Computed values

Ru(0001), with a quarter layer of O in hcp hollows (2×2), Cl atom (bonded to 3 Ru of the surface) of reacted SiH2Cl2 (split into ClHSi (on O and Ru), H (on Ru) and Cl (on Ru)), coverage 0.99 per nm²
functional: r²SCAN ΔSCF on r²SCAN+rVV10 geometries
remark: not checked against measurements; other products may be lower
core-level Cl 2p3/2 binding-energy shift (relative to Cl bonded to Si in gaseous SiH2Cl2, after adding the adsorbate-free surface's work function): -2.72 eV
initial-state part of the Cl 2p3/2 shift (relative to Cl bonded to Si in gaseous SiH2Cl2, after adding the adsorbate-free surface's work function): 0.92 eV
final-state (screening) part of the Cl 2p3/2 shift (relative to Cl bonded to Si in gaseous SiH2Cl2, after adding the adsorbate-free surface's work function): -3.64 eV

surface-hydroxylated m-HfO2(-111) (2.3 OH_t and 2.3 OH_br per nm²), Cl atom (in Cl4Mo; bonded to Mo, and to Hf of the surface; Cl-Mo 2.50 Å, Cl-surface Hf 2.68 Å; one of 2 alike) of the adsorbed product of the step O-H* + MoCl5 → O-MoCl4* + HCl, adsorbed at an areal density of 0.76/nm²
functional: r²SCAN ΔSCF on r²SCAN+rVV10 geometries
remark: not checked against measurements; the product may have lower forms
core-level Cl 2p3/2 binding-energy shift (relative to Cl bonded to H in gaseous HCl): -3.68 eV
initial-state part of the Cl 2p3/2 shift (relative to Cl bonded to H in gaseous HCl): -0.75 eV
final-state (screening) part of the Cl 2p3/2 shift (relative to Cl bonded to H in gaseous HCl): -2.93 eV

clean Ir(111), Cl atom (in Cl4Ta; bonded to Ta, and to Ir of the surface; one of 3 alike) of the adsorbed product of the step TaCl5 → TaCl4* + Cl*, adsorbed at an areal density of 0.98/nm²
functional: RPBE ΔSCF on r²SCAN+rVV10 geometries
remark: not checked against measurements; the product may have lower forms
core-level Cl 2p3/2 binding-energy shift (relative to Cl bonded to Ta in gaseous TaCl5, the mean over its unlike such atoms, after adding the adsorbate-free surface's work function): -1.79 eV

hydroxyl-terminated α-Al2O3(0001) at a bridging OH coverage of 15.3 nm⁻², Cl atom (in AlCl2; bonded to Al; accepting an H bond from O; one of 2 alike) of the adsorbed product of the step O-H* + AlCl3 → O-AlCl2* + HCl, adsorbed at an areal density of 0.73/nm²
functional: r²SCAN ΔSCF on r²SCAN+rVV10 geometries
remark: not checked against measurements; the product may have lower forms
core-level Cl 2p3/2 binding-energy shift (relative to Cl bonded to Al in gaseous AlCl3): -4.06 eV
initial-state part of the Cl 2p3/2 shift (relative to Cl bonded to Al in gaseous AlCl3): -2.95 eV
final-state (screening) part of the Cl 2p3/2 shift (relative to Cl bonded to Al in gaseous AlCl3): -1.11 eV

α-cristobalite SiO2(101) with 4.9 F per nm², Cl atom (bonded to Al) of intact adsorbed AlMe2Cl, coverage 0.61 per nm²
functional: HSE06 ΔSCF on r²SCAN+rVV10 geometries
remark: not checked against measurements
core-level Cl 2p3/2 binding-energy shift (relative to Cl bonded to Al in gaseous AlMe2Cl): -0.76 eV

Mo(110)-(2×1)-O (θ = 1/2, 3-fold hollow sites), Cl atom (in Cl3Hf; bonded to Hf, and to Mo of the surface) of reacted HfCl4 (split into Cl3Hf (on Mo and O) and Cl (on Mo)), adsorbed at an areal density of 0.89/nm²
functional: PBEsol ΔSCF on r²SCAN+rVV10 geometries
remark: not checked against measurements; other products may be lower
core-level Cl 2p3/2 binding-energy shift (relative to Cl bonded to Hf in gaseous HfCl4, after adding the adsorbate-free surface's work function): -1.90 eV

bare Si(100), with buckled dimers (p(2×2)), Cl atom (in Cl2Nb; bonded to Nb; one of 2 alike) of reacted NbCl5 (split into Cl2Nb (on Si) and 3 × Cl (on Si)), coverage 0.85 per nm²
functional: r²SCAN ΔSCF on r²SCAN+rVV10 geometries
remark: not checked against measurements; other products may be lower; less sure, as electrons probably drifted into a level that the hole pulls down
core-level Cl 2p3/2 binding-energy shift (relative to Cl bonded to Nb in gaseous NbCl5, the mean over its unlike such atoms): -2.03 eV
final-state (screening) part of the Cl 2p3/2 shift (relative to Cl bonded to Nb in gaseous NbCl5, the mean over its unlike such atoms): -1.91 eV

AlN(10-10), with one NH2 on each top Al and one H on each top N, Cl atom (bonded to Hf; one of 4 alike) of intact adsorbed HfCl4, coverage 1.08 per nm²
functional: r²SCAN ΔSCF on r²SCAN+rVV10 geometries
remark: not checked against measurements
core-level Cl 2p3/2 binding-energy shift (relative to Cl bonded to Hf in gaseous HfCl4): -3.65 eV
initial-state part of the Cl 2p3/2 shift (relative to Cl bonded to Hf in gaseous HfCl4): -2.64 eV
final-state (screening) part of the Cl 2p3/2 shift (relative to Cl bonded to Hf in gaseous HfCl4): -1.01 eV

adsorbate-free (100) surface of Si0.5Ge0.5 with p(2×2)-ordered tilted dimers, Cl atom (bonded to Si of the surface) of reacted HCl (split into Cl (on Si) and H (on Ge)), adsorbed at an areal density of 0.82/nm²
functional: PBEsol ΔSCF on r²SCAN+rVV10 geometries
remark: not checked against measurements; one random arrangement of the alloy; other products may be lower
core-level Cl 2p3/2 binding-energy shift (relative to Cl bonded to H in gaseous HCl): -3.56 eV

β-Si3N4 (0001) facet functionalized with NH2 at 6.0/nm² and NH at 6.0/nm², Cl atom (bonded to Al; accepting an H bond from N; one of 2 alike) of intact adsorbed AlMeCl2, adsorbed at an areal density of 0.67/nm²
functional: HSE06 ΔSCF on r²SCAN+rVV10 geometries
remark: not checked against measurements
core-level Cl 2p3/2 binding-energy shift (relative to Cl bonded to Al in gaseous AlMeCl2): -3.00 eV

bare CoSi2(111) slab whose topmost trilayer is Si–Co–Si, Cl atom (bonded to Si and Co of the surface; one of 2 alike) of reacted Cl2 (split into 2 × Cl (on Co and Si)), adsorbed at an areal density of 0.91/nm²
functional: RPBE ΔSCF on r²SCAN+rVV10 geometries
remark: not checked against measurements; other products may be lower
core-level Cl 2p3/2 binding-energy shift (relative to Cl bonded to Cl in gaseous Cl2, after adding the adsorbate-free surface's work function): -4.02 eV

clean Rh(111), Cl atom (in Cl2Si; bonded to Si) of reacted SiH2Cl2 (split into Cl2Si (on Rh) and 2 × H (on Rh)), adsorbed at an areal density of 1.01/nm²
functional: r²SCAN ΔSCF on r²SCAN+rVV10 geometries
remark: not checked against measurements; other products may be lower
core-level Cl 2p3/2 binding-energy shift (relative to Cl bonded to Si in gaseous SiH2Cl2, after adding the adsorbate-free surface's work function): -2.35 eV
initial-state part of the Cl 2p3/2 shift (relative to Cl bonded to Si in gaseous SiH2Cl2, after adding the adsorbate-free surface's work function): 0.17 eV
final-state (screening) part of the Cl 2p3/2 shift (relative to Cl bonded to Si in gaseous SiH2Cl2, after adding the adsorbate-free surface's work function): -2.52 eV